DFT results

Calculations on BaCuIn5 (P4/mmm) with r2SCAN meta-GGA yield an average volume per atom of 26.4 A^3/atom.
Calculations on Nb2Ga (P-62m) with HSE06 hybrid DFT yield a D(E) averaged from about 0.2 eV below to about 0.2 eV above EF of 0.424 states/eV per atom.
Calculations on HfTi3Si2C6 (P3m1, #156) with PET-MAD-S 1.6+D3(BJ) (machine-learned potential) yield a G_VRH of 71.99 GPa, a polycrystalline Young's modulus (Hill) of 189.1 GPa, a C11 of 300.2 GPa, a C12 of 106.7 GPa, a C13 of 99.76 GPa and a C33 of 309.5 GPa.
With PET-OMat-S (machine-learned potential), we obtain for Cu3CeBi2 (P-3m1, #164) a ΔEf of -0.06 eV/atom.
With SCAN, we obtain for NbV3C4 (Pmmm, #47) a D(E) averaged from about 0.2 eV below to about 0.2 eV above EF of 0.499 states/eV per atom.
Calculations on Au2Cu2SnSb (I4mm) with HSE06 hybrid DFT yield an average volume per atom of 18.5 A^3/atom.
With DFT (PBEsol), we obtain for Nb8Ag (I4/mmm, #139) an average volume per atom of 17.5 A^3/atom.
With DFT (PBEsol), we obtain for Ta3CN2 (Amm2, #38) (remark: without LO-TO splitting) a highest-frequency Γ mode without LO–TO splitting of 760 cm^-1.
With DFT (PBEsol), we obtain for Ti2CoP (Amm2, #38) a ρ of 5.750 g/cc, an avg. NN distance rNN of 2.379 Å, a unit-cell parameter a of 3.531 Å, a b lattice parameter of 3.326 Å, a cell parameter along the c axis of 9.130 Å and an average first-shell bond length around the Ti site of 2.663 Å.
Calculations on orthorhombic SiS2 (Ibam, #72) (uniaxially strained by -0.5% along [100]) with PET-OMat-S+D3(BJ) (machine-learned potential) yield an E(ε) − E(0) of 0.055 meV atom⁻¹ and a uniaxial stress (tension positive) of -0.149 GPa.
With DFT (PBEsol), we obtain for M'-type LuTaO4 a bulk modulus of 148 GPa.
Calculations on fluorite-type CoSi2 (Fm-3m) (+2.25% shear strain between [110] and [001]) with r2SCAN meta-GGA yield an avg. NN distance rNN of 2.291 Å, a shortest center-to-vertex distance in the Si coordination polyhedron of 2.291 Å and a longest Si bond length in the first coordination shell of 2.311 Å.
With DD-RSH-CAM, we obtain for BaSrAl2Ga2O8 (P-3, #147) ((0001) plane strained biaxially by -0.5%) a calculated bandgap energy of 7.54 eV.
With r2SCAN meta-GGA, we obtain for NiCu2 (I4/mmm, #139) (uniaxially strained by -0.8% along [110]) a calculated bandgap energy of 0.00 eV.
With DFT (PBEsol), we obtain for Zn2Sc3InO8 (R-3m, #166) a ΔEf of -2.61 eV/atom.
With DFT (PBEsol), we obtain for MgScZr (I4mm, #107) a Debye temperature from elastic constants of 342.0 K.
With DFT-LDA, we obtain for SrLaCo2N2 (P-4m2, #115) (remark: doubtful: it includes the strain energy of another functional's geometry) a ΔEf of -0.89 eV/atom.
With PET-OMAD-S (machine-learned potential), we obtain for Cd2STe (R3m, #160) a directionally averaged lattice thermal conductivity κL at 300 K of 4.290 W/m·K, a phonon thermal conductivity κph in the plane normal to c at 300 K of 4.403 W/m·K, a κL,c(300 K) of 4.063 W/m·K and an average lattice thermal conductivity of the isotopically pure crystal at 300 K of 4.360 W/m·K.
Calculations on La3Ni2Au (P4/mmm, #123) (at the lattice parameters of Y3Ni2Au) with HSE06 hybrid DFT yield a lowest optical phonon frequency at Γ (imaginary shown as negative) of 13.42 cm^-1.
With r2SCAN meta-GGA, we obtain for Ag3C3N3TeS2 (Cm) an average volume per atom of 24.7 A^3/atom.
Calculations on KPbIrH6 (P3m1) with HSE06 hybrid DFT yield a calculated lowest direct bandgap of 3.144 eV.
With r2SCAN+D4, we obtain for CdPO2Cl (P21/m, #11) an average volume per atom of 16.1 A^3/atom.
With r2SCAN+rVV10, we obtain for NiAsTe (P3m1, #156) a D(E) averaged from about 0.2 eV below to about 0.2 eV above EF of 0.370 states/eV per atom and a mean Fermi speed of 7.914 10⁵ m/s.
With DFT (PBEsol), we obtain for MgCdPbZnSe4 (I-4, #82) (+2% [110] uniaxial strain, lateral dimensions fixed) (remark: without LO-TO splitting) a highest-frequency Γ mode without LO–TO splitting of 255 cm^-1.
With HSE06 hybrid DFT, we obtain for BaSr2Pb3SeS5 (Cm) a highest zone-center phonon frequency of the computed cell of 232.2 cm^-1 and a ΔH_mix relative to BaSr2Pb3S6 (C2/m) and BaSr2Pb3Se6 (C2/m) of 4.103 meV atom⁻¹.
Calculations on antifluorite Rb2O with HSE06 hybrid DFT yield a calculated bandgap energy of 2.68 eV.
Calculations on Mg4Pd6SbAs (C2/m) with HSE06 hybrid DFT yield a D(E) averaged from about 0.4 eV below to about 0.4 eV above EF of 0.272 states/eV per atom.
Calculations on Co7Al (Fm-3m, #225) with r2SCAN meta-GGA yield a ρ of 8.207 g/cc, an avg. NN distance rNN of 2.505 Å, a unit-cell parameter a of 7.085 Å and an average distance from the Co site to its 12 nearest neighbors of 2.505 Å.
Calculations on Ga2AlTe3 (C2/m, #12) with r2SCAN+D3(BJ) (remark: without LO-TO splitting) yield a highest-frequency Γ mode without LO–TO splitting of 381 cm^-1.
With HISS+SOC, we obtain for 2H-MoTe2 (+3.6% [11-20]/[0001] shear strain) a calculated bandgap energy of 1.14 eV. As measured, unstrained MoTe2 (P63/mmc) has a band gap of 1.0 eV (single crystal, resistivity versus temperature).
With SevenNet-l3i5 (machine-learned potential), we obtain for BaSr2TiSn2O9 (P3m1, #156) (remark: doubtful: the cell and its end members may not have kept one structure) a ΔH_mix relative to Ba3TiSn2O9 (P-3m1) and Sr3TiSn2O9 (P-3m1) of 1.656 meV atom⁻¹.
Calculations on As3AlN3Sb (Cm, #8) with DFT (PBEsol) yield a lowest optical phonon frequency at Γ (imaginary shown as negative) of -186.0 cm^-1.